DFT results

When orthorhombic La$_2$NiPdSi$_4$ (lanthanum nickel palladium silicide) (space group #38) is calculated with r²SCAN, the abs(C$_Q$) for Pd is 33.8 MHz and the highest nuclear quadrupole resonance frequency of palladium is 9.30 MHz.

When triclinic C$_{11}$H$_{12}$CuMoN$_2$O$_9$P$_2$ (space group #2) is calculated with r2SCAN+rVV10, the abs(C$_Q$) for Mo is 4.04 MHz and the highest nuclear quadrupole resonance frequency of molybdenum is 1.16 MHz.

We ran r²SCAN on monoclinic CaMgNbO$_4$F (space group #15) and found that its abs(C$_Q$) for Mg is 4.08 MHz, its highest nuclear quadrupole resonance frequency of magnesium is 1.16 MHz, its Nb-site V$_{zz}$ is 7.85 ×10²¹ V/m², its Nb quadrupolar asymmetry parameter η$_Q$ is 0.81, its abs(C$_Q$) for Nb is 60.8 MHz and its highest nuclear quadrupole resonance frequency of niobium is 9.56 MHz.

When monoclinic K$_2$CoCl$_4$F$_2$ (space group #12) is calculated with r2SCAN+U, the abs(C$_Q$) for Co is 147 MHz, the highest nuclear quadrupole resonance frequency of cobalt is 31.1 MHz, the Cl-site V$_{zz}$ is 23.5 ×10²¹ V/m², the Cl quadrupolar asymmetry parameter η$_Q$ is 0.04, the abs(C$_Q$) for Cl is 46.5 MHz and the highest nuclear quadrupole resonance frequency of chlorine is 23.2 MHz.

When orthorhombic Cs$_2$TiSeS$_2$ (space group #63) is calculated with r2SCAN+rVV10, the abs(C$_Q$) for S is 3.10 MHz and the highest nuclear quadrupole resonance frequency of sulfur is 1.75 MHz.

When orthorhombic BaSrHgAs$_2$ (barium strontium mercury arsenide) (space group #36) is calculated with r2SCAN+rVV10, the abs(C$_Q$) for Sr is 15.6 MHz and the highest nuclear quadrupole resonance frequency of strontium is 2.54 MHz.

We ran r²SCAN on tetragonal Pd-Pt-Zn compound PdPt$_2$Zn$_4$ (space group #139) and found that its abs(C$_Q$) for Zn is 23.5 MHz and its highest nuclear quadrupole resonance frequency of zinc is 6.76 MHz.

When tetragonal La-Ni-Ga compound La$_5$Ni$_2$Ga (space group #140) is calculated with r²SCAN, the abs(C$_Q$) for Ga is 7.30 MHz and the highest nuclear quadrupole resonance frequency of gallium is 3.65 MHz.

We ran r²SCAN on tetragonal La-Au-Zn-Al compound LaAuZnAl$_2$ (space group #119) and found that its abs(C$_Q$) for Zn is 10.3 MHz, its highest nuclear quadrupole resonance frequency of zinc is 3.09 MHz, its Al-site V$_{zz}$ is -0.49 ×10²¹ V/m², its Al quadrupolar asymmetry parameter η$_Q$ is 0.24, its abs(C$_Q$) for Al is 1.73 MHz and its highest nuclear quadrupole resonance frequency of aluminum is 0.512 MHz.

When orthorhombic Ba$_2$InSbS$_5$ (space group #36) is calculated with r2SCAN+rVV10, the abs(C$_Q$) for Sb is 229 MHz and the highest nuclear quadrupole resonance frequency of antimony is 68.6 MHz.

When triclinic Cu-Au-Ga compound CuAu$_3$Ga (space group #2) is calculated with r²SCAN, the abs(C$_Q$) for Ga is 15.2 MHz and the highest nuclear quadrupole resonance frequency of gallium is 8.26 MHz.

When HfTi4Ru (space group C2/m) is calculated with r²SCAN, the abs(C$_Q$) for Ru is 53.7 MHz and the highest nuclear quadrupole resonance frequency of ruthenium is 14.6 MHz.

We ran r²SCAN on LaFeRuGe2 (space group I-4m2) and found that its abs(C$_Q$) for Ge is 40.6 MHz and its highest nuclear quadrupole resonance frequency of germanium is 6.76 MHz.

When orthorhombic Ta-Co-Pd compound TaCoPd (space group #63) is calculated with r²SCAN, the abs(C$_Q$) for Co is 40.1 MHz, the highest nuclear quadrupole resonance frequency of cobalt is 7.74 MHz, the Pd-site V$_{zz}$ is 6.62 ×10²¹ V/m², the Pd quadrupolar asymmetry parameter η$_Q$ is 0.38, the abs(C$_Q$) for Pd is 106 MHz and the highest nuclear quadrupole resonance frequency of palladium is 30.9 MHz.

When hexagonal Hf$_2$GeSb (space group #194) is calculated with r²SCAN, the abs(C$_Q$) for Ge is 10.5 MHz, the highest nuclear quadrupole resonance frequency of germanium is 1.76 MHz, the Sb-site V$_{zz}$ is -2.51 ×10²¹ V/m², the Sb quadrupolar asymmetry parameter η$_Q$ is 0.00, the abs(C$_Q$) for Sb is 32.9 MHz and the highest nuclear quadrupole resonance frequency of antimony is 9.87 MHz.

We ran r²SCAN on hexagonal Nb-Ni-Zn compound Nb$_2$NiZn$_3$ (space group #194) and found that its abs(C$_Q$) for Ni is 0.623 MHz, its highest nuclear quadrupole resonance frequency of nickel is 0.312 MHz, its Zn-site V$_{zz}$ is 3.24 ×10²¹ V/m², its Zn quadrupolar asymmetry parameter η$_Q$ is 0.34, its abs(C$_Q$) for Zn is 9.55 MHz and its highest nuclear quadrupole resonance frequency of zinc is 2.80 MHz.